Computed values

| formula | space group | case | method | density of states N(E) averaged over approximately EF ± 0.2 eV [states/eV per atom] |
|---|---|---|---|---|
| SrCuSe2 | Cmcm | -2.4% biaxial strain in the (001) plane | AM05 | 0.140 |